DFT results

- coherent rutile TiO2/ZrO2 multilayer with periodic (100) stacking, 3/3 cation-plane sequence, zero-stress P2 structure, undistorted rutile reference frame: DFT (PBEsol) (remark: not checked against measurements; the cell is polar, so this may be a frozen ferroelectric's response; undoped rutile TiO2 comes out much too soft) ionic polarization calculated from formal charges 23.2 μC/cm2
- wurtzite-type GaN with calcium substituted on 12.5% and tin on 12.5% of the cation sites, fully relaxed, single Ga36Ca6Sn6N48 SQS: r2SCAN+rVV10 (remark: not checked against measurements) static dielectric constant in the c-plane, strain-clamped 10.76, static relative permittivity ε_r along c at constant strain 11.97
- In/Nb co-substituted Hf0.5Zr0.5O2 (monoclinic, P21/c) with cation fractions of 12.5% and 12.5%, respectively, fully relaxed, single Hf12Zr12In4Nb4O64 SQS: r2SCAN+rVV10 effective coordination number (ECN) of Nb 6.4, mean bond distance of Nb to its bonded neighbours 2.039 Å, effective coordination number (ECN) of O 3.4, mean bond distance of O to its bonded neighbours 2.124 Å
- clean a-HfO2 surface, reaction MoO2Cl2 → MoO2Cl* + Cl* at a full inhibitor layer of (dimethylamino)trimethylsilane (bound by SiMe3(NMe2) → SiC3H9* + C2H6N*; 0.8 per nm²), 1.19 nm² of surface per supercell: optB88-vdW//r2SCAN+rVV10 (remark: not checked against measurements; one patch of a glass that a learned potential made) energy change of reaction from isolated reactants to adsorbed products -1.36 eV
- reaction C6H6* → cyclo[CCHCHCHCHCH]* + H* on Si-terminated Mo3Si(110): harmonic transition-state theory on RPBE//rev-vdW-DF2 (remark: the reactant is unbound in this method, so this means little) decadic logarithm of the forward rate coefficient in s⁻¹ at 200 °C 2.4, decadic logarithm of the forward rate coefficient in s⁻¹ at 300 °C 4.1, decadic logarithm of the forward rate coefficient in s⁻¹ at 400 °C 5.3
- NiSi in Pnma, free-standing 0.77 nm thick (100) film, 12 atomic layers, both faces Si-terminated and cut 0.87 Å above the next Ni layer, with 5.4 H atoms/nm² adsorbed in an ordered layer on the top face, 300 K, current along [010]: PBEsol on rescaled r2SCAN geometries (remark: not checked against measurements) ballistic conductance normalised to width 6.48 G₀/nm, ballistic conductance per unit cross-sectional area 0.656 ×10¹⁵ S/m², ballistic conductance per unit area normalised by its bulk value 1.14, conductivity relative to bulk at the same constant relaxation time 0.617, fraction of the adsorbate-free film's ballistic conductance along the same lattice direction 0.993
- gaseous La(OMe)2, name: dimethoxolanthanum: ωB97M-V without VV10//ωB97X-D3(BJ) (remark: not checked against measurements) mean static electronic polarisability 30.7 Å³
- CH3CHCHC(CH3)O adspecies on the Si termination of CoSi2(111): rev-vdW-DF2 minimum bond length from adsorbed-species carbon to surface silicon 1.92 Å, minimum bond length from adsorbed-species carbon to surface cobalt 2.23 Å, minimum bond length from adsorbed-species oxygen to surface silicon 1.72 Å, maximum C–C bond distance in the adsorbate 1.52 Å, r(C–O) within the adsorbate 1.39 Å
- alpha-AlF3 in #167, Mo_Al, chemical potentials referenced to the elemental phases: r2SCAN with HSE06 band edges (remark: not checked against measurements) defect formation enthalpy with the Fermi energy at midgap 5.66 eV, most stable charge state with the Fermi level at midgap 0.00 e
- 8-formula-unit CaTiO3 perovskite supercell with 1 Y substituted for Ca and 1 Al for Ti, single SQS, zero stress, space group P1: HSE06 on r2SCAN+rVV10 geometries (remark: not checked against measurements) calculated band gap 4.04 eV
- the aqueous cleavage of the Si-Si bond of Si(SiH3)2(OH)-SiH3 (a cluster model of silicon) by HF2⁻, no further explicit waters, etchant at 1 mol/L, associative path: ωB97M-V/SMD//B3LYP-D4 (remark: this method missed its lab check; with so few waters the separated reactants lie too high, so the etchant seems too reactive) Gibbs free energy of the reactant complex relative to the separated reactants at 25 °C 4.2 kJ mol⁻¹, first transition-state free energy with respect to infinitely separated reactants (silicon–fluorine bond formation and hydrogen transfer, 25 °C) 54.8 kJ mol⁻¹, free energy of the adduct intermediate relative to the isolated reactants at 25 °C 18.8 kJ mol⁻¹, G_rel of TS2 (Si–Si scission + 2 H transfers, 25 °C, zero at isolated reactants) 60.2 kJ mol⁻¹, Gibbs free energy of the product complex relative to the separated reactants at 25 °C -113.2 kJ mol⁻¹
- Ru-for-Ta substitution in amorphous TaN, mean of the per-site values: DFT (r2SCAN) (remark: a learned potential made the glass) electrons lost by Ru according to Bader charge analysis 0.45 e, Bader region volume of the Ru atom 14.5 Å³, on-site magnetic moment of Ru 0.0 Bohr magnetons, nearest-neighbor distance of Ru 2.08 Å
- the aqueous conversion of [WO2(C4H4O6)(OH)]⁻ (distorted octahedral, singlet, ligand bound by 1 alcohol O and 2 carboxyl O, protonated at alcohol O and carboxyl O) to [WO(C4H3O6)(OH)2]⁻ (octahedral, singlet, ligand bound by 2 alcohol O and 1 carboxyl O, protonated at carboxyl O), balanced by liquid water; ligand, in any protonation state: L-tartrate: LC-ωPBE-D3(BJ)/SMD//B3LYP-D4 with no outer waters (remark: not checked against measurements) standard free energy change ΔG° at 25 °C 2.2 kJ mol⁻¹
- methylated a-SiO2 representing SiOCH, with surface densities of 2.8 nm⁻² for Si-CH3 and 1.4 nm⁻² for OH, reaction C-H* + RuO4 → C-(RuO4·H)*, 1.45 nm² of surface per supercell: rev-vdW-DF2//r2SCAN+rVV10 (remark: r2SCAN+rVV10 missed its lab check on barriers; a lower, reacted state exists; one patch of a glass that a learned potential made; the slab may have a lower form) activation energy from the adsorbed state 1.30 eV
- amorphous Ga-Zn oxide (Ga:Zn = 2:1), H atom (neighbours Ga at 1.56 Å (which has 3 O), Zn at 1.95 Å (4 O); nearest O at 2.40 and 2.62 Å) at an O vacancy holding one H (charge 0; as H on metal; the missing O was bonded to 2 Ga and 1 Zn; nearest metals Zn at 1.6 Å, Ga at 1.9 Å, Ga at 2.2 Å, Zn at 3.3 Å and Zn at 3.6 Å): DFT (r2SCAN) (remark: not checked against measurements; a learned potential made the glass; this form is never the stable one in HSE06) A_iso(¹H) 7.5 MHz, A_min(¹H) (hyperfine principal value of smallest magnitude) 5.9 MHz, intermediate-magnitude principal value of the ¹H hyperfine tensor 6.7 MHz, principal hyperfine parameter A_ii of ¹H (largest in magnitude) 9.9 MHz
- a free-standing (001) film of 2 cation layers cut from polar orthorhombic (Pca21) ZrO2, polar axis c, with 2 H2O taken up on each face and 1 × (H⁺ taken off on the positive face and H⁺ added on the negative face) per 27 Å² cell: r2SCAN+rVV10 (remark: not checked against measurements) tensile (+) or compressive (−) surface stress along the cell's 5.06 Å axis 0.01 N/m, diagonal component of the surface stress tensor perpendicular to the 5.06 Å lattice vector (tension taken as positive) -1.16 N/m, magnitude of the surface stress f_xy (x along the 5.06 Å cell edge) 0.40 N/m
- H at an interstitial site in low-density amorphous InGaZnO4, ρ = 5.24 g cm⁻³: HISS (remark: a learned potential made the glass; not checked against measurements; some of its traps are shallow in r2SCAN, and may ionise in a larger cell) spread (1σ) of the +1/-1 defect transition level over sites 0.24 eV, site-to-site standard deviation of the +1/-1 thermodynamic transition level, allowing any energy-lowering hop in each charge state 0.24 eV
- orthorhombic GeAsSe in #52, N_Se: r2SCAN+rVV10 Q_Bader(N), q = +1 -1.22 e, Q_Bader(N), q = 0 -1.14 e, Q_Bader(N), q = -1 -1.39 e
- R3m-phase InGaZnO4 doped on the Ga site at Nb/(Nb + Ga) = 11.1 at.% (1.4×10²¹ Nb atoms/cm³), layered Ga/Zn ordering, periodically repeated neutral impurities of C_s symmetry, r2SCAN lattice of the pure host crystal, spin-orbit coupling not included: LAK on r2SCAN geometries (remark: not checked against measurements; another form is close in energy, and other methods may prefer it) E_F − E_C (undoped host with the same number of electrons in jellium) 1.312 eV
- a-In-Ga-O (cation ratio In:Ga = 1:1), O atom (neighbours Ga at 1.89 Å (which has 4 O), In at 2.08 Å (4 O), In at 2.18 Å (5 O); 2.12 Å from the defect) at an O vacancy (charge +2; the missing O was bonded to 2 In and 1 Ga; nearest metals In at 2.2 Å, In at 2.4 Å, Ga at 2.8 Å, Ga at 3.1 Å and Ga at 3.4 Å): LAK with a full core hole on r2SCAN geometries (remark: such values missed their lab check; a learned potential made the glass; includes a lasting rearrangement of the glass) O K-edge NEXAFS onset shift referenced to the same atom without the defect -0.35 eV, O K-edge absorption centroid shift relative to the same atom without the defect 0.14 eV
- aqueous [Ni(CHN4)(H2O)5]⁺, octahedral, triplet, ligand bound by 1 ring N; ligand, in any protonation state: tetrazolate: B3LYP-D4/C-PCM with no outer waters Ni–N_ring bond distance 2.026 Å, length of the shortest Ni–OH₂ bond 2.090 Å, maximum Ni–O(water) bond length 2.109 Å
- hydrogen-passivated silicon (110) surface outside the reaction site, reaction B2H6(g) → BH3* + BH3(g) (dissociative adsorption) at two bonded surface atoms (bare Ge and bare Ge), slab model with a 1.25 nm² lateral cell: r2SCAN+rVV10 (remark: not checked against measurements) E_ads of the unreacted molecule (negative = bound) -0.29 eV, reaction energy ΔE, separated reactants → separated products 1.08 eV, reaction energy for the lowest-energy site found, between separated reactants and separated products 0.84 eV
- Si(100)-(2×1), with one F on each dimer atom, etch step (*Si)2(*SiF)Si• + CF4(g) → (*Si)2(*SiF)SiF + CF3(g) (the dangling bond taking F from CF4), 1.18 nm² cell: HSE06-D3(BJ)//r2SCAN+rVV10 (remark: this method missed its lab check on barriers; semilocal DFT tends to lower or remove radicals' barriers) activation barrier relative to the adsorbed state 1.44 eV, transition-state energy vs. reactants at infinite separation 1.28 eV, energy barrier of the back reaction from the adsorbed products 1.49 eV, overall energy barrier, desorption included (largest energy rise from any state to any later state) 1.44 eV
- Nb-substituted SrTiO3 perovskite (2 Nb replacing Ti, 1 Sr vacancy, 8-f.u. cell), most favorable arrangement found, P2 symmetry, no external stress: r2SCAN+rVV10 (remark: not checked against measurements) maximum O displacement from the ideal position 0.34 Å
- gas-phase dissociative electron attachment e⁻ + PhEt → C8H9⁻ (SMILES C[CH]c1ccccc1) + H, parent molecule: ethylbenzene: ωB97M-V//ωB97X-D3(BJ) (remark: not checked against measurements) 0 K thermochemical limit for the reaction 2.95 eV
- CO2 adsorbed on Mo(110): rev-vdW-DF2 ΔE_ZPE,ads -0.02 eV, sum of net atomic Bader charges over the adsorbate -1.47 e, work function change upon adsorption at one adsorbate per 1.12 nm² 0.22 eV, maximum harmonic vibrational wavenumber of the adsorbate 1035 cm^-1
- cubic PtAl2 in #225, one H atom captured by the Al monovacancy, H neighboring 1 Pt and 1 Al, vacancy creation included, reference states: H2(g) for added H, elemental aluminum for removed Al: PBEsol on rescaled r2SCAN geometries (remark: not checked against measurements) energy of solution ΔE_sol (ZPE not included) 2.38 eV, zero-point-corrected dissolution energy (zero-point term from r²SCAN) 2.40 eV
- (001)Si/SiO2 structure (model no. 3), O atom (bonded to 2 Si at 1.63 to 1.64 Å with an angle of 132°; 2.5 Å from the defect's centre; 2.8 Å into the amorphous SiO2 from the interface) at an O vacancy (charge 0; 2.7 Å into the amorphous SiO2 from the interface) in a stack: r2SCAN ΔSCF on HSE06 geometries (remark: atoms' shifts narrowly missed their lab check; one small model of the interface) O 1s XPS peak shift toward higher binding energy from the average position inside the amorphous SiO2 before the defect is introduced -0.49 eV
- gaseous SiF2(SMe), name: difluoro(methanethiolato)silicon: ωB97M-V//ωB97X-D3(BJ) Si 3p component of the MO emptied upon vertical ionization 30 %, Si 3s component of the MO emptied upon vertical ionization 27 %, S 3p component of the MO emptied upon vertical ionization 26 %, F 2p component of the MO emptied upon vertical ionization 11 %, ionized-orbital character not attributable to occupied free-atom shells (vertical ionization) 7 %, RMS radius of the orbital vacated by vertical ionization 1.8 Å
- cristobalite-like GeSe2 in I-42d, Ta on Ge's site: hybrid DFT (HSE06) nearest-neighbor Ta-Se distance (charge state +1) 2.40 Å, displacement of Ta from the lattice site in charge state +1 0.02 Å, nearest-neighbor Ta-Se distance (charge state 0) 2.42 Å, displacement of Ta from the lattice site in charge state 0 0.01 Å, nearest-neighbor Ta-Se distance (charge state -1) 2.45 Å, displacement of Ta from the lattice site in charge state -1 0.37 Å
- cubic TiN in #225, close-packed B-type step (triangular microfacet) on the N-terminated (111) surface, vicinal (553), terrace width = 11.2 Å, step height = 1 layer, unreconstructed, minimum-energy edge termination (PBEsol, midpoint μ), CN_min = 3 (N), N deficit vs bulk + terraces = 0.67 atoms/period: DFT (PBEsol) step relaxation energy per period (unrelaxed minus relaxed) -1525 meV, number of missing neighbors within 2.53 Å per step period, in excess of those of the terraces 0.0, repeat distance along the step 2.98 Å, height of the surface step 2.43 Å
- reaction TiI4(g) + SiHCl3(g) → Ti(SiCl3)I3(g) + HI(g): ωB97M-V//ωB97X-D3(BJ) κ_Eck at 100 °C for the highest-lying TS 1.5, κ_Eck at 200 °C for the highest-lying TS 1.3, κ_Eck at 300 °C for the highest-lying TS 1.2, κ_Eck at 400 °C for the highest-lying TS 1.1